{"compound": "α-cristobalite SiO2(101) surface with 4.9 single silanol groups per nm²", "system": "band of the antisymmetric Si-O stretch of O bonded to C and Si (mixed with the skeletal bend at Si bonded to C and three O; 2 modes per cell) at the reacting site after the step O-H* + Si(nPr)(OMe)3 → O-Si(nPr)(OMe)2* + MeOH, computational cell 1.6 nm² in area", "method": "DFT (PBEsol)", "remark": "the product may have lower forms", "mean bond distance of the stretching bonds [Å]": 1.656}